Ti2VIr3 in P3m1, at 6 GPa / LAK / density of states within about 0.2 eV of the Fermi level: 0.674 states/eV per atom
WMo3 in P2/m, +1.5% uniaxial strain along [100] / SCAN / density of states within about 0.2 eV of the Fermi level: 0.513 states/eV per atom / mean Fermi velocity: 7.840 10⁵ m/s
Zr4CN3 in No. 221, at 7.5 GPa / DFT (PBE) / density of states within about 0.2 eV of the Fermi level: 0.283 states/eV per atom
NiAl6 in No. 166, (0001) in-plane biaxial strain of -3.6% / MS2 / density of states within about 0.2 eV of the Fermi level: 0.368 states/eV per atom